Computed values

1. aluminum nitride, interstitial tantalum atom (Ta_i), charge +5: GGA-PBEsol on-site IFC of Ta (softest axis) 33.6 eV/Å², intermediate principal value of the onsite force-constant tensor Φii of the tantalum atom 33.6 eV/Å², Ta self-force constant along the stiffest principal axis 38.0 eV/Å²
2. cubic boron nitride [F-43m], substitutional tantalum on the boron site (TaB), neutral, 2 unpaired electrons: HSE (remark: the force constants are rough) isotropic on-site force constant of Ta 35.0 eV/Å²
3. α-alumina [R-3c], substitutional tantalum on the aluminum site (TaAl), charge +2: GGA-PBEsol on-site IFC of Ta (softest axis) 33.4 eV/Å², intermediate principal value of the onsite force-constant tensor Φii of the tantalum atom 40.1 eV/Å², Ta self-force constant along the stiffest principal axis 40.1 eV/Å²